Al3NP2 (Imm2), O substituting for N, 1 in 9 by DFT (r2SCAN) → ΔE_sub -1.76 eV
trigonal intermetallic CoPdCuSn (P3m1), Ni_Co defect, 1 out of 9 by HSE12s → density of states within about 0.4 eV of the Fermi energy 0.357 states/eV per atom
tetragonal intermetallic BaAg₂GaSn (P4/nmm) by DFT (r2SCAN) → computed band gap 0.00 eV
CuZn2GaSe4 (R3m) by DFT (r2SCAN) → density of states within about 0.4 eV of the Fermi energy 0.206 states/eV per atom